Task: estimate the rev-vdW-DF2 result for the reaction CHOH* → COH* + H* on Rh(100) (remark: not checked against measurements).
Answer: ΔE of reaction with adsorbates at infinite separation -0.70 eV

Q: What does rev-vdW-DF2 give for adsorbed COOH splitting into adsorbed CO and OH on the η2-CuAl(001) slab (Al/Cu-terminated, axes b < c < a) (remark: not checked against measurements)?
A: The ΔE of reaction with adsorbates at infinite separation is -0.19 eV.

Q: What does optB88-vdW//rev-vdW-DF2 give for the reaction Ir(hfac)(CO)2* → Ir(hfac)(CO)* + CO* on Ir(100) (hfac: hexafluoroacetylacetonate) (remark: this method puts whole depositions too far uphill; a bond is so stretched that an adsorbate may be little more than its pieces)?
A: The ΔE of reaction with adsorbates at infinite separation is -0.78 eV.

Q: What does RPBE//r²SCAN+rVV10 give for the reaction O-H* + O-SnMe3* → (O)2SnMe2* + CH4 (later ligand exchange; following O-H* + SnMe4 → O-SnMe3* + CH4; the grafted Sn is bonded to one O of the surface) on a-SiO$_2$ at a surface coverage of 4.1 OH/nm² (1.45 nm² supercell) (remark: not checked against measurements; one patch of a glass that a learned potential made)?
A: The ΔE$_{rxn}$ to the separated products at the best site found is -0.52 eV.